Simulation summary

Q: What does r²SCAN+rVV10 give for a top Pd atom (originally bonded to 4 Cl) carrying 2 N2H4 on (110) surface of α-PdCl2 (1.55 nm² cell)?
A: The Bader charge q of the palladium atom is 0.70 e, the sum of the Bader charges of the ligands is 0.71 e, the displacement of the Pd atom toward the vacuum is 1.68 Å, the shortest Pd–surface bond length is 2.34 Å and the no. of Pd-surface bonds left is 1.

Q: What does r2SCAN give for substitutional palladium on the carbon site in Si2CN4 [Aea2] (remark: this charge state isn't settled)?
A: The Bader charge of the Pd atom in charge state -4 is -0.13 e.

Q: What does r2SCAN give for substitutional palladium on the titanium site in rhombohedral BaTiO3?
A: The Bader charge of the Pd atom in charge state +1 is 1.56 e, the Bader charge of the Pd atom in charge state 0 is 1.49 e, the Bader charge of the Pd atom in charge state -1 is 1.29 e, the Bader charge of the Pd atom in charge state -2 is 1.08 e, the Bader charge of the Pd atom in charge state -3 is 0.78 e and the Bader charge of the Pd atom in charge state -4 is 0.54 e.

Task: estimate the r2SCAN result for a palladium interstitial in rhombohedral YOF (remark: this charge state isn't settled).
Answer: Bader charge of the Pd atom in charge state +2 0.73 e